Simulation summary

crystal & system & functional & remark & result \\
\hline
SiCl$_4$/hydroxylated m-HfO$_2$($\bar{1}$11), OH density 2.3 nm⁻² terminal and 2.3 nm⁻² bridging & adsorbed as the whole molecule, 0.76 per square nanometre & ωB97M-V//r2SCAN+rVV10 & not checked against measurements; at best metastable, as a reacted form is lower in r2SCAN+rVV10 & E$_{slab}$+ads − E$_{slab}$ − E$_{ads}$,free -1.40 eV \\
CH2NH adsorbed on Al/Rh-terminated RhAl(110) & - & rev-vdW-DF2 & this method missed its lab check & chemisorption or physisorption energy (negative if bound) -1.37 eV; ΔE$_f$ (vs. CH$_4$(g), NH$_3$(g), H$_2$(g)) 1.03 eV \\
Ru(0001) with adsorbed WF$_6$ and no other surface species or termination layer & adsorbed as the whole molecule, 0.99 per square nanometre & vdW-DF2 & the same calculation in r2SCAN+rVV10 missed its lab check & E$_{slab}$+ads − E$_{slab}$ − E$_{ads}$,free -0.37 eV \\
TiCl4 adsorbed on bare GaSb(110) & coverage 0.63 per nm², intact & r2SCAN+rVV10 in VASP & this method missed its lab check & E$_{slab}$+ads − E$_{slab}$ − E$_{ads}$,free -0.81 eV \\
adsorbed O$_3$ on rutile TiO$_2$(110) after fluorination to 5.2 terminal plus 5.2 bridging F per nm² & adsorbed as the whole molecule, 0.87 per square nanometre & r2SCAN+rVV10 & not checked against measurements; depends on the slab's thickness; the surface is metastable, as it has a lower form & E$_{slab}$+ads − E$_{slab}$ − E$_{ads}$,free -0.25 eV \\
trifluoroacetylacetone (enol) adsorbed on bare W(110) & coverage 0.88 per nm², intact & vdW-DF2 & the same calculation in r2SCAN+rVV10 missed its lab check & E$_{slab}$+ads − E$_{slab}$ − E$_{ads}$,free -1.73 eV \\
SiH$_2$Cl$_2$ on clean NiAl(110) & adsorbed as the whole molecule, 1.08 per square nanometre & vdW-DF2 & the same calculation in r2SCAN+rVV10 missed its lab check; partly dissociated, with a bond stretched by over 18% & E$_{slab}$+ads − E$_{slab}$ − E$_{ads}$,free 0.11 eV \\
MoOBr(ads) on Mo$_3$Si(110) with Si termination & - & optB88-vdW//rev-vdW-DF2 & the same calculation in rev-vdW-DF2 missed its lab check & chemisorption or physisorption energy (negative if bound) -5.16 eV; reaction energy to form it from solid molybdenum and gaseous HBr, H$_2$O and H$_2$ -2.06 eV \\
SiH$_2$Br$_2$ on the hydroxylated (0001) face of alpha-phase Al$_2$O$_3$ bearing 15.3 bridging OH nm⁻² & adsorbed as the whole molecule, 0.73 per square nanometre & HSE06-D3//r2SCAN+rVV10 & not checked against measurements & E$_{slab}$+ads − E$_{slab}$ − E$_{ads}$,free -0.90 eV \\
octamethylcyclotetrasiloxane adsorbed on bare Cu(111) & adsorbed as the whole molecule, 0.67 per square nanometre & r2SCAN+rVV10 & this method missed its lab check & E$_{slab}$+ads − E$_{slab}$ − E$_{ads}$,free -0.96 eV \\
butanal adsorbed on hydroxylated monoclinic ZrO2(-111), with 4.5 bridging OH per nm² & adsorbed as the whole molecule, 0.75 per square nanometre & HSE06-D3//r2SCAN+rVV10 & not checked against measurements; a bond of the surface opens & E$_{slab}$+ads − E$_{slab}$ − E$_{ads}$,free -1.50 eV \\
atomic F adsorbed on Si-terminated tetragonal MoSi2(112) precovered with 9.7 F per nm² & 1.24 nm² of surface per periodic cell & rev-vdW-DF2 & this method missed its lab check on clean surfaces; the surface itself rearranges; may include a further rebuilding of the surface & chemisorption or physisorption energy (negative if bound) -4.71 eV; adsorption energy relative to that on the clean surface (positive = destabilized) 0.90 eV \\
NMe2Pr adsorbed on α-cristobalite SiO2(101) with 4.9 single silanols per nm² & adsorbed as the whole molecule, 0.61 per square nanometre & rev-vdW-DF2//r2SCAN+rVV10 & the same calculation in r2SCAN+rVV10 missed its lab check & E$_{slab}$+ads − E$_{slab}$ − E$_{ads}$,free -0.91 eV \\
Cr(CO)$_6$ on clean RuAl(110) & adsorbed as the whole molecule, 1.00 per square nanometre & r2SCAN+rVV10 & this method missed its lab check; at best metastable, as a reacted form is lower in r2SCAN+rVV10 & E$_{slab}$+ads − E$_{slab}$ − E$_{ads}$,free -3.56 eV \\
AlCl3 adsorbate on a substrate-free MoS2 monolayer & not dissociated, surface concentration 0.72E14 cm-2 & RPA+rSE@PBEsol//r2SCAN+rVV10 & not checked against measurements; counts from the monomer, though the vapour can be largely dimers & E$_{slab}$+ads − E$_{slab}$ − E$_{ads}$,free -0.78 eV \\
H$_2$ on O-precovered Mo(110) (half monolayer, threefold hollows, 2×1 periodicity) & adsorbed as the whole molecule, 0.89 per square nanometre & vdW-DF2 & not checked against measurements & E$_{slab}$+ads − E$_{slab}$ − E$_{ads}$,free -0.07 eV \\
SiMe3Cl adsorbed on hydroxylated bixbyite Y2O3(111), with 3.1 bridging OH per nm² & adsorbed as the whole molecule, 0.52 per square nanometre & r2SCAN+rVV10 & not checked against measurements; at best metastable, as a reacted form is lower in r2SCAN+rVV10 & E$_{slab}$+ads − E$_{slab}$ − E$_{ads}$,free -0.75 eV \\
MoOCl4 adsorbed on bare TiN(100) & coverage 0.86 per nm², intact & r2SCAN+rVV10 & this method missed its lab check; partly dissociated, with a bond stretched by over 18% & E$_{slab}$+ads − E$_{slab}$ − E$_{ads}$,free -6.11 eV \\
HCl on H-terminated Si(110), all top-layer Si dangling bonds capped by H & adsorbed as the whole molecule, 0.80 per square nanometre & RPBE-D3//r2SCAN+rVV10 & not checked against measurements & E$_{slab}$+ads − E$_{slab}$ − E$_{ads}$,free -0.15 eV \\
C$_2$H$_2$(ads) on HfSi(210) (Si-term., b < c < a) & - & rev-vdW-DF2 & this method missed its lab check & chemisorption or physisorption energy (negative if bound) -2.41 eV; formation energy ΔE$_f$ with respect to gaseous CH$_4$ and H$_2$ 2.09 eV \\
C$_2$H$_4$ adsorbed on the N termination of epsilon-TaN(10$\bar{1}$1) & - & optB88-vdW//rev-vdW-DF2 & the same calculation in rev-vdW-DF2 missed its lab check & chemisorption or physisorption energy (negative if bound) -2.05 eV; formation energy ΔE$_f$ with respect to gaseous CH$_4$ and H$_2$ 0.26 eV \\
HCl adsorbed on the clean α-MoO$_3$(010) surface & adsorbed as the whole molecule, 0.77 per square nanometre & ωB97M-V//r2SCAN+rVV10 & not checked against measurements & E$_{slab}$+ads − E$_{slab}$ − E$_{ads}$,free -0.17 eV \\
ZrF4 adsorbed on Si-terminated ZrSi2(021) (axes c < a < b) & - & RPBE//rev-vdW-DF2 & the same calculation in rev-vdW-DF2 missed its lab check & chemisorption or physisorption energy (negative if bound) 0.11 eV; formation energy relative to Zr(s), HF(g) and H$_2$(g) -6.37 eV \\
NMe3 adsorbed on Ir(111), with a quarter layer of O in fcc hollows (2×2) & adsorbed as the whole molecule, 0.98 per square nanometre & r2SCAN+rVV10 & not checked against measurements & E$_{slab}$+ads − E$_{slab}$ − E$_{ads}$,free -1.66 eV \\
Cu(acac)2 adsorbed on Al-terminated θ-CuAl2(001) precovered with 1.1 acac per nm² & 1.83 nm² cell, acac: acetylacetonate & optB88-vdW//rev-vdW-DF2 & the same calculation in rev-vdW-DF2 missed its lab check on clean surfaces; it may split as it lands & chemisorption or physisorption energy (negative if bound) -5.24 eV \\
WF6 adsorbed on Ge(100)-(2×1), with one OH and one H on each dimer, and every OH on the same side of the row & coverage 0.78 per nm², intact & RPBE-D3//r2SCAN+rVV10 & not checked against measurements & E$_{slab}$+ads − E$_{slab}$ − E$_{ads}$,free -0.42 eV \\
SiCl$_4$ on the unhydrogenated diamond(100) (2×1) surface with symmetric C–C dimers & adsorbed as the whole molecule, 0.99 per square nanometre & HSE06-D3//r2SCAN+rVV10 & the same calculation in r2SCAN+rVV10 missed its lab check; at best metastable, as a reacted form is lower in r2SCAN+rVV10 & E$_{slab}$+ads − E$_{slab}$ − E$_{ads}$,free -0.46 eV \\
C$_2$H$_4$ at the β-Si$_3$N$_4$(0001) surface with F and NH densities of 6.0 and 6.0 per nm² & adsorbed as the whole molecule, 0.67 per square nanometre & rev-vdW-DF2//r2SCAN+rVV10 & not checked against measurements & E$_{slab}$+ads − E$_{slab}$ − E$_{ads}$,free -0.24 eV \\
WCl6 adsorbed on bare CoSi2(111), ending in a Si-Co-Si trilayer & coverage 0.91 per nm², intact & vdW-DF2 & not checked against measurements; at best metastable, as a reacted form is lower in r2SCAN+rVV10 & E$_{slab}$+ads − E$_{slab}$ − E$_{ads}$,free -1.02 eV \\
TiF4 adsorbed on bare Co(0001) & coverage 1.19 per nm², intact & r2SCAN+rVV10 & this method missed its lab check & E$_{slab}$+ads − E$_{slab}$ − E$_{ads}$,free -0.75 eV \\
Ni(111) with adsorbed OH and no other surface species or termination layer & adsorbed as the whole molecule, 1.20 per square nanometre & rev-vdW-DF2 & the same calculation in r2SCAN+rVV10 missed its lab check & E$_{slab}$+ads − E$_{slab}$ − E$_{ads}$,free -3.46 eV \\
CH$_3$OH adsorbed on the Si-terminated C54 TiSi$_2$(111) surface & - & optB88-vdW//rev-vdW-DF2 & the same calculation in rev-vdW-DF2 missed its lab check & chemisorption or physisorption energy (negative if bound) -0.51 eV; ΔE$_f$ (vs. CH$_4$(g), H$_2$O(g), H$_2$(g)) 0.65 eV \\